We ran DFT (r2SCAN) on C-doped InSb (F-43m, 9.0×10²⁰ cm⁻³, 6.25% of Sb sites substituted) (periodic dopants (q = 0), undoped r2SCAN+rVV10 cell) (remark: not checked against measurements) and found that its Δ(E_VBM − E_F) on switching on spin-orbit coupling for the pristine host in the rigid-band approximation (RBA) at the same p-type carrier density is 0.196 eV.